DFT results

With r2SCAN, we obtain for TiTaB₂ (No. 2) (spin-unpolarized) a crystal density of 9.54 g cm⁻³, an atomization energy per atom of 7.14 eV/atom and a density of states at the Fermi level of 0.339 per eV per atom. With r2SCAN, we obtain for Li4Ge2I7Br (Pm) (no spin) a calculated band-gap energy of 1.51 eV. With r2SCAN, we obtain for Zr₇TiO₁₆ (No. 1) an electronic part of the relative permittivity (ε_el) of 5.18, a lowest zone-centre optical mode frequency of 106 cm⁻¹, a frequency of the highest optical mode at the Γ point (LO–TO splitting included) of 805 cm⁻¹ and an average polar-mode frequency ⟨ω⟩ of 188 cm⁻¹. Calculations on barium hexafluoroplumbate (No. 2) with r2SCAN yield a crystal density of 6.23 g cm⁻³, an E_compound − E_competing phases of 23 meV/atom and an atomization energy per atom of 4.21 eV/atom. Calculations on Li3TmZn5 (P-3m1) with r2SCAN (remark: 4f levels left out) yield a calculated band-gap energy of 0.00 eV. Calculations on GaAlF₆ (No. 74) with r2SCAN yield a net magnetization of 0.00 μB per atom. With r2SCAN, we obtain for La2MgSi2Te2 (R-3m) an atomic volume of 26.5 A^3/atom. Calculations on defect chalcopyrite cadmium gallium telluride with the Wannier-Mott model (on r2SCAN's masses and permittivity) yield an effective Bohr radius of the Mott-Wannier exciton of 45.3 angstrom and a Wannier–Mott exciton Rydberg energy Ry* of 0.019 eV. With a calculation of effective masses (r2SCAN on HSE06's structure, without spin-orbit coupling), we obtain for double perovskite Ba2CdWO6 (Fm-3m) a m_h* along the lightest direction of 0.84 mₑ, a hole effective mass in the heaviest direction of 0.84 mₑ, a VB1–VB2 splitting at the VBM of 0.39 eV, a minimum interband spacing to the next-higher band over near-edge electron states of 0.61 eV, a minimum splitting between the top two valence bands near the VBM of 0.00 eV and a larger of mean m_e* and mean m_h* at the r²SCAN level of 1.87 mₑ. Calculations on K2AgAsCl6 (Fm-3m) with r2SCAN+rVV10 yield an electron effective mass of 0.36 mₑ. With r2SCAN, we obtain for TaMo₂S₆ (No. 156) (remark: the magnetic order is undecided) a site magnetic moment (max.) of 0.25 μ_B, a volume magnetization μ_0M of 0.04 T, an abs((N_↑ − N_↓)/(N_↑ + N_↓)) at E_F of 38 % and a ferromagnetic stabilization energy relative to the lowest competing magnetic order of 0.0 meV per magnetic atom. With HSE06, we obtain for Rb3SeS2 (P-62m) a calculated band-gap energy of 2.12 eV. Calculations on cadmium pertechnetate (No. 164) with r2SCAN yield a formation energy per atom of -1.49 eV/atom. Calculations on LiAgCl₂ (No. 123) with HSE06 yield a calculated minimum vertical gap between the valence and conduction bands of 5.23 eV. Calculations on pyrochlore Y2Ge2O7 (Fd-3m) with r2SCAN yield a formation energy per atom of -2.85 eV/atom. With r2SCAN, we obtain for BaPt₂Al₂ (No. 139) a formation energy per atom of -1.00 eV/atom.